Calculated properties

Formula  Symmetry  System  Method  Remark  Result
ordered Ga0.25Al0.75N  Pmn21  electrons in the conduction band  HSE06 + spin-orbit coupling  -  Seebeck coefficient (1e+18 cm⁻³ doping, 300 K) -337 uV/K; Seebeck coefficient (1e+19 cm⁻³ doping, 300 K) -154 uV/K; Seebeck coefficient (1e+20 cm⁻³ doping, 300 K) -42 uV/K
potassium manganate(VII) (KMnO4)  Pnma  electrons in the conduction band  HSE06 + spin-orbit coupling  The electrons are so heavy that they may hop rather than move in bands, which the calculation assumes  Seebeck coefficient (1e+18 cm⁻³ doping, 300 K) -766 uV/K; Seebeck coefficient (1e+19 cm⁻³ doping, 300 K) -567 uV/K; Seebeck coefficient (1e+20 cm⁻³ doping, 300 K) -370 uV/K; Seebeck coefficient (1e+21 cm⁻³ doping, 300 K) -177 uV/K
C3S (Ca3SiO5)  P63mc  electrons in the conduction band  HSE06 + spin-orbit coupling  -  Seebeck coefficient (1e+18 cm⁻³ doping, 300 K) -401 uV/K; Seebeck coefficient (1e+19 cm⁻³ doping, 300 K) -210 uV/K; Seebeck coefficient (1e+20 cm⁻³ doping, 300 K) -68 uV/K
CuZn2AlS4  I-42m  hole carriers  r2SCAN + spin-orbit coupling  -  Seebeck coefficient (1e+18 cm⁻³ doping, 300 K) 582 uV/K; Seebeck coefficient (1e+19 cm⁻³ doping, 300 K) 388 uV/K; Seebeck coefficient (1e+20 cm⁻³ doping, 300 K) 218 uV/K; Seebeck coefficient (1e+21 cm⁻³ doping, 300 K) 111 uV/K
Tl2Se3  C2/c  electrons  HSE06 + spin-orbit coupling  -  Seebeck coefficient (1e+18 cm⁻³ doping, 300 K) -392 uV/K; Seebeck coefficient (1e+19 cm⁻³ doping, 300 K) -209 uV/K; Seebeck coefficient (1e+20 cm⁻³ doping, 300 K) -92 uV/K; Seebeck coefficient (1e+21 cm⁻³ doping, 300 K) -39 uV/K
SrSn2O3  Pcca  hole carriers  HSE06 + spin-orbit coupling  -  Seebeck coefficient (1e+18 cm⁻³ doping, 300 K) 570 uV/K; Seebeck coefficient (1e+19 cm⁻³ doping, 300 K) 374 uV/K; Seebeck coefficient (1e+20 cm⁻³ doping, 300 K) 192 uV/K; Seebeck coefficient (1e+21 cm⁻³ doping, 300 K) 87 uV/K
hafnium dioxide (HfO2)  Pbca  hole carriers  r2SCAN + spin-orbit coupling  -  Seebeck coefficient (1e+18 cm⁻³ doping, 300 K) 699 uV/K; Seebeck coefficient (1e+19 cm⁻³ doping, 300 K) 501 uV/K; Seebeck coefficient (1e+20 cm⁻³ doping, 300 K) 303 uV/K; Seebeck coefficient (1e+21 cm⁻³ doping, 300 K) 106 uV/K
In4P6N12S  Cm  electrons in the conduction band  r2SCAN + spin-orbit coupling  The undoped crystal's own electrons and holes change the coefficient by 10 μV/K or more up to 10¹⁹ per cm³ at 900 K, and the second set's often at heavier doping and lower temperature too. Those values hang on the gap, and on giving electrons and holes the same relaxation time. r2SCAN usually makes a gap too narrow. HSE06 gives these bands a gap of 1.52 eV  Seebeck coefficient (1e+18 cm⁻³ doping, 300 K) -540 uV/K; Seebeck coefficient (1e+19 cm⁻³ doping, 300 K) -344 uV/K; Seebeck coefficient (1e+20 cm⁻³ doping, 300 K) -169 uV/K; Seebeck coefficient (1e+21 cm⁻³ doping, 300 K) -72 uV/K